We ran r2SCAN on r2SCAN+rVV10 geometries on a C atom (bonded to 3 H and Al; C-Al 1.95 Å) of intact adsorbed AlMe2Cl on α-quartz-type SiO₂(101̄0) with a vicinal silanol density of 7.6 per nm² (at a coverage of 0.76/nm²) and found that its ground-state q_Bader(C) is -0.73 e, its Bader charge on core-ionised C, counting the hole's positive charge is -1.38 e and its Bader electrons gained by the adsorbate upon core-hole creation (overestimates the charge transfer) is 0.07. We ran r2SCAN on InGaZnO4 (R3m) with Br on 2.78% of the O sites (1.4×10²¹ cm⁻³) (crystal with Ga and Zn in separate layers, periodic array of neutral dopants, site beside 1 Ga and 3 Zn, at the undoped r2SCAN lattice, site symmetry m, no spin-orbit coupling) (remark: the same calculation in HSE06 missed its lab check) and found that its Fermi energy EF above the valence-band maximum (VBM) is 3.234 eV, its upward shift of the absorption onset energy is 1.498 eV, its electron effective mass from the plasma frequency is 0.465 m₀ and its bare plasma energy is 2.01 eV.